At the DFT-r2SCAN level, ordered Ge0.5Sn0.25Si0.25O2 (space group Imm2) shows a volume of 9.6 Å³ per atom.